2H-WSe2 (space group P63/mmc), Mo on W's site next to P on Se's site, 2H polytype, at the measured lattice, charge 0, Cs symmetry, local vibrational mode: the 3rd highest of 3, mainly a stretch of W-P; RPBE; harmonic wavenumber: 342 cm-1
(101) face of α-cristobalite SiO2 bearing 2.4 –OSi(CH3)3 and 2.4 –OH groups per square nanometer, band of the Si-O stretch of OH bonded to Si (mixed with the motion of the slab's own bonds; one mode per cell) at the reacting site before the step O-H* + SiMe3(NMe2) → O-SiMe3* + HNMe2, supercell cross-section 1.6 nm²; PBEsol (remark: such values missed their lab check in r2SCAN+rVV10; one of several forms of this termination); harmonic wavenumber: 937 cm-1